r²SCAN+rVV10 gives CaHBr(001) grown on GeS(001) a work of separation per unit area of 0.12 J/m^2, a minimum atom–atom distance between film and substrate of 3.55 angstrom and an interface dipole potential step ΔV of -0.03 eV.
r²SCAN+rVV10 gives NbB(010) grown on RbLuS2(0001) (remark: this method failed a lab check: work of separation) a work of separation per unit area of 0.25 J/m^2.
r²SCAN+rVV10 gives ScAs(100) grown on CaGa4O7(110) (remark: this method failed a lab check: work of separation) a work of separation per unit area of 1.68 J/m^2.
r²SCAN+rVV10 predicts that Cmcm CrB(111) on P213 PtAl(100) has a work of separation per unit area of 2.97 J/m^2, a minimum atom–atom distance between film and substrate of 2.06 angstrom and a contact potential Vc of 0.58 eV.